At the r²SCAN level, CsW2O6 in Fd-3m shows a ρ_calc of 7.19 g/cm^3, an energy relative to competing phases of 28 meV/atom, a cohesive energy of the solid of 6.09 eV atom⁻¹ and an electronic DOS g(E_F) of 0.49 per eV per atom. According to r²SCAN+rVV10, Cu3Ga4Se8 in P-4 has a ρ_calc of 5.48 g/cm^3, an energy relative to competing phases of 8 meV/atom, a cohesive energy of the solid of 3.63 eV atom⁻¹ and an electronic DOS g(E_F) of 0.44 per eV per atom. In the lab, LaFeO3 (Pnma) shows a density of 6.705 g/cm³ (orthorhombic perovskite, Pbnm, powder, XRD Rietveld refinement). At the r²SCAN level, orthorhombic LaFeO3 in Pnma shows a ρ_calc of 6.64 g/cm^3, an energy relative to competing phases of -70 meV/atom and a cohesive energy of the solid of 6.21 eV atom⁻¹. At the r²SCAN level, Bi12ZnO20 in I23 shows a ρ_calc of 9.35 g/cm^3, an energy relative to competing phases of 58 meV/atom, a cohesive energy of the solid of 3.81 eV atom⁻¹ and an electronic DOS g(E_F) of 0.52 per eV per atom. According to r²SCAN, Ta2V3O12 in Pbcn has a ρ_calc of 4.26 g/cm^3, an energy relative to competing phases of 34 meV/atom, a cohesive energy of the solid of 6.53 eV atom⁻¹ and an electronic DOS g(E_F) of 0.24 per eV per atom. At the r²SCAN level, Zr8C3N2 in C2/m shows a ρ_calc of 6.47 g/cm^3, an energy relative to competing phases of 27 meV/atom, a cohesive energy of the solid of 7.14 eV atom⁻¹ and an electronic DOS g(E_F) of 0.36 per eV per atom. At the r²SCAN level, TiNbO4 in P2_1/c shows a ρ_calc of 5.06 g/cm^3, an energy relative to competing phases of 25 meV/atom, a cohesive energy of the solid of 6.77 eV atom⁻¹ and an electronic DOS g(E_F) of 0.37 per eV per atom. As measured, IrSbTe (P213) has a density of 11.2 g/cm³ (pyrite type, 298 K, ordered, X-ray density). At the r²SCAN+rVV10 level, IrSbTe in P213 shows a ρ_calc of 11.06 g/cm^3, an energy relative to competing phases of -100 meV/atom and a cohesive energy of the solid of 4.78 eV atom⁻¹. According to r²SCAN+rVV10, Mg17Cd5Be2Te23 in Amm2 has a ρ_calc of 4.21 g/cm^3 and a cohesive energy of the solid of 3.01 eV atom⁻¹. According to r²SCAN+rVV10, HfTi2O6 in C2/m has a ρ_calc of 6.02 g/cm^3, an energy relative to competing phases of 69 meV/atom and a cohesive energy of the solid of 7.21 eV atom⁻¹. At the r²SCAN level, Sr3GeO5 in P4/ncc shows a ρ_calc of 4.96 g/cm^3, an energy relative to competing phases of 6 meV/atom and a cohesive energy of the solid of 5.40 eV atom⁻¹. According to r²SCAN+U, SrLa2Co2O6 in C2/m has a ρ_calc of 6.30 g/cm^3 and an energy relative to competing phases of 29 meV/atom. According to r²SCAN, MoGaAl in Amm2 has a ρ_calc of 7.10 g/cm^3, an energy relative to competing phases of 6 meV/atom, a cohesive energy of the solid of 4.29 eV atom⁻¹ and an electronic DOS g(E_F) of 0.22 per eV per atom. At the rev-vdW-DF2 level, Li3Ti4Cl11 in P3 shows a ρ_calc of 2.71 g/cm^3 and an energy relative to competing phases of 59 meV/atom. According to r²SCAN, Cr2ZrN4 in Pbcn has a ρ_calc of 6.07 g/cm^3, an energy relative to competing phases of 184 meV/atom and a cohesive energy of the solid of 5.46 eV atom⁻¹. At the r²SCAN level, Mg2Pd2PtBi in P4/nmm shows a ρ_calc of 10.05 g/cm^3, a cohesive energy of the solid of 3.82 eV atom⁻¹ and an electronic DOS g(E_F) of 0.309 per eV per atom. At the r²SCAN level, Mg13RuRh6Cu21In in R3 shows a ρ_calc of 6.77 g/cm^3, an energy relative to competing phases of 40 meV/atom, a cohesive energy of the solid of 3.65 eV atom⁻¹ and an electronic DOS g(E_F) of 0.44 per eV per atom. At the r²SCAN+rVV10 level, KTlLa2Se4 in P2/m shows a ρ_calc of 5.47 g/cm^3, an energy relative to competing phases of -1 meV/atom and a cohesive energy of the solid of 4.69 eV atom⁻¹. According to r²SCAN, Ca2Ru2O7 in Fd-3m has a ρ_calc of 4.94 g/cm^3, an energy relative to competing phases of 9 meV/atom and a cohesive energy of the solid of 5.31 eV atom⁻¹. According to r²SCAN, La2InAlO6 in P2_1/c has a ρ_calc of 6.85 g/cm^3, an energy relative to competing phases of 37 meV/atom and a cohesive energy of the solid of 6.26 eV atom⁻¹. At the r²SCAN+rVV10 level, CaY5Si6Te18 in P1 shows a ρ_calc of 4.98 g/cm^3, an energy relative to competing phases of 34 meV/atom, a cohesive energy of the solid of 4.13 eV atom⁻¹ and an electronic DOS g(E_F) of 0.38 per eV per atom. According to r²SCAN, Fe2Co in I4/mmm has a ρ_calc of 8.20 g/cm^3, an energy relative to competing phases of -1 meV/atom, a cohesive energy of the solid of 4.85 eV atom⁻¹ and an electronic DOS g(E_F) of 0.31 per eV per atom. At the r²SCAN+rVV10 level, LiBe6I13 in R-3 shows a ρ_calc of 4.53 g/cm^3 and a cohesive energy of the solid of 2.83 eV atom⁻¹. At the r²SCAN+rVV10 level, Rh3Pb2Sn in P6/mmm shows a ρ_calc of 11.52 g/cm^3, a cohesive energy of the solid of 4.73 eV atom⁻¹ and an electronic DOS g(E_F) of 0.302 per eV per atom. At the r²SCAN level, CaTaO3 in Pnma shows a ρ_calc of 7.32 g/cm^3, an energy relative to competing phases of 117 meV/atom, a cohesive energy of the solid of 6.80 eV atom⁻¹ and an electronic DOS g(E_F) of 0.31 per eV per atom. At the r²SCAN level, elpasolite Cs2NaScF6 in Fm-3m shows a ρ_calc of 4.34 g/cm^3, an energy relative to competing phases of -33 meV/atom and a cohesive energy of the solid of 4.75 eV atom⁻¹. At the r²SCAN+rVV10 level, Bi23MoAs7Te24Se in Cm shows a ρ_calc of 7.63 g/cm^3, an energy relative to competing phases of 104 meV/atom, a cohesive energy of the solid of 2.78 eV atom⁻¹ and an electronic DOS g(E_F) of 0.15 per eV per atom. According to r²SCAN+rVV10, Rh3Ge in Pm-3m has a ρ_calc of 11.54 g/cm^3, a cohesive energy of the solid of 5.57 eV atom⁻¹ and an electronic DOS g(E_F) of 1.162 per eV per atom. According to r²SCAN, Pt5Cd3 in Pmmm has a ρ_calc of 16.47 g/cm^3, an energy relative to competing phases of 12 meV/atom, a cohesive energy of the solid of 4.26 eV atom⁻¹ and an electronic DOS g(E_F) of 0.45 per eV per atom. According to r²SCAN+rVV10, TlLuO2 in R-3m has a ρ_calc of 10.76 g/cm^3, an energy relative to competing phases of 91 meV/atom and a cohesive energy of the solid of 5.77 eV atom⁻¹. At the r²SCAN level, Sr4Ni3O10 in P21/c shows a ρ_calc of 5.48 g/cm^3, an energy relative to competing phases of 23 meV/atom and a cohesive energy of the solid of 4.96 eV atom⁻¹. According to r²SCAN, Ti6In2Al2N3 in R-3m has a ρ_calc of 5.49 g/cm^3, a cohesive energy of the solid of 5.31 eV atom⁻¹ and an electronic DOS g(E_F) of 0.387 per eV per atom.